{"formula": "In–O bond cleavage in In(OH)2(H2O)-OIn(OH)2(H2O) (a cluster model of In2O3) by NH3 in aqueous solution", "case": "3 further explicit waters, etchant at 1 mol/L, an alternative to the lowest path found, a path on which the metal first binds the new group", "xc": "ωB97M-V/C-PCM//B3LYP-D4", "remark": "this method missed its lab check; the metal has fewer neighbors than in many solids, so may react far more easily than its film; the metal may hold too few waters; ωB97M-V's barriers on metals are below measured ones; forms with a further bridge, which can be much lower, were left out", "ΔG‡ at 25 °C (maximum rise in G from the reactants or any prior minimum) [kJ/mol]": 61.8}
{"formula": "Al–P bond cleavage in Al(OH)2(H2O)-PH2 (a cluster model of AlP) by H3PO4 in aqueous solution", "case": "3 further explicit waters, etchant at 1 mol/L, a path on which the metal first binds the new group", "xc": "PBE0-D3(BJ)/SMD//B3LYP-D4", "remark": "this method missed its lab check; the metal has fewer neighbors than in many solids, so may react far more easily than its film; the metal may hold too few waters; ωB97M-V's barriers on metals are below measured ones", "ΔG‡ at 25 °C (maximum rise in G from the reactants or any prior minimum) [kJ/mol]": 27.9, "log10 of the reaction rate per bond in 1/s from the Eyring equation at 25 °C with 1 M etchant": 7.9}